| Crystal | Symmetry | Case | Method | Lowest zone-center optical phonon frequency (negative if imaginary) [1/cm] |
|---|---|---|---|---|
| Ba3Zn2As4 | No. 12 | in the unit cell of Ba3Zn2P4 | DFT-PBEsol | 66.92 |